Computed values

formula	symmetry	case	functional	result
SrZn2Ge2	P4/nmm	(100) surface, 8.7 Å film	r2SCAN meta-GGA	near-Fermi-level density of states (DOS, window half-width ≈ 0.2 eV) 0.302 states/eV per atom
InGaS3	Cmc21	sheet, 2 layers	HLE17	direction-averaged hole mass m$_{h}$ (harmonic mean) 2.039 m₀
Ag$_{3}$SbSe$_{3}$	R-3, no. 148	Bi incorporated on the Sb sublattice, 1 in 4	HSE06 hybrid DFT	theoretical largest spacing between adjacent energy levels near the Fermi level 1.103 eV; theoretical energy gap between occupied and unoccupied states 1.103 eV
Co$_{2}$AgAl$_{2}$	I4/mmm, no. 139	-	BEEF-vdW	net spin moment 0.46 μ_B/atom